Computed values

crystal, space group, method, formation energy [eV/atom]
RbTiICl4, "C2/m, no. 12", r2SCAN+rVV10, -1.82
Rb2GaNpCl6, "P-1, no. 2", r2SCAN+rVV10, -2.06
La6Zr8F47, "C2, no. 5", DFT-r2SCAN, -4.09
LaCoPdAs2, "P4/nmm, no. 129", DFT-r2SCAN, -0.93
Zr2Cu3Ga, Fmmm, DFT-r2SCAN, -0.29
Zr6CoNi, I4/mmm, DFT-r2SCAN, -0.14
Ca8NiN2, "C2/m, no. 12", DFT-r2SCAN, -0.39
Sr5Al2Bi, I4/mcm, DFT-r2SCAN, -0.47
Sr5Ag2Ga2, Cmce, DFT-r2SCAN, -0.29
MgPuI4, "P2/m, no. 10", r2SCAN+rVV10, -1.27
Mg7(HPO4)4(PO4)2, "P-1, no. 2", DFT-r2SCAN, -2.56
KCuNiSe3, "P2_1/m, no. 11", DFT-r2SCAN, -0.55